formula & space group & system & theory & result \\
\hline
tetragonal lanthanum cobalt gallium germanide LaCoGa$_{2}$Ge(112) surface & I4mm & - & RPBE & E$_{ads}$(dissociated CH$_{4}$, adjacent fragments, RPBE) 0.16 eV \\
HfO2: monoclinic HfO2 with 1 F, 3 O and 1 Si added, and 1 Hf removed, in charge state −1, structure 612856 & - & - & PBEsol & E − E$_{start}$ -2.63 eV \\
Sr2MgO2Cl2 & I4/mmm & - & r²SCAN & calculated energy gap 4.34 eV \\
monoclinic NaAsSe$_{2}$ & Cc & H in an interstitial position & r²SCAN+rVV10, against HSE06's band edges & donor transition level below the conduction band minimum 0.73 eV; H$_{i}$ acceptor level above the VBM 1.02 eV; trap depth of the deepest defect level, relative to the nearest band edge 0.73 eV \\
rhombohedral gallium aluminum oxide GaAl$_{3}$O$_{6}$ & R3 & - & r²SCAN & ΔE$_{f}$ -2.99 eV per atom \\
LaCdI & R-3m & - & r²SCAN+rVV10 & density ρ 5.79 g cm⁻³; cohesive energy (E$_{coh}$) 3.30 eV per atom; electronic density of states at the Fermi level N(E$_{F}$) 0.554 per eV per atom \\
monoclinic Ge$_{3}$SiO$_{8}$ & C2/m & - & HSE & calculated energy gap 4.44 eV \\
orthorhombic Ca(OH)I & Pnma & - & r²SCAN+rVV10 & density ρ 3.93 g cm⁻³; signed distance to the hull of all other phases (positive above) 14 meV atom⁻¹; cohesive energy (E$_{coh}$) 4.23 eV per atom \\
NaCaPd2P2 & Pmc21 & - & r²SCAN & ΔE$_{f}$ -0.81 eV per atom \\
trigonal sodium cobalt iridium sulfide Na$_{2}$CoIrS$_{4}$ & P-3m1 & - & HSE & calculated minimum direct energy gap 1.77 eV \\
H|Ge2Si1|H at −0.5% strain with 6×10¹² electrons per cm² & - & - & LDA (charged gate) & Stark shift ΔE$_{g}$ 23 meV; gate bias 1.27 V; capacitance-equivalent SiO₂ thickness 1.89 nm \\
hexagonal LaMg$_{2}$ intermetallic & P6$_{3}$/mmc & - & r²SCAN & net spin moment 0.00 μB per atom \\